r2SCAN gives orthorhombic Ba$_3$SrPt$_8$Ge$_2$Sb$_6$ in #42 (remark: doubtful: the cell and its end members may not have kept one structure) an energy of mixing from Ba2Pt4GeSb3 and Sr2Pt4GeSb3 in the P-4m2 structure of -0.065 meV/atom.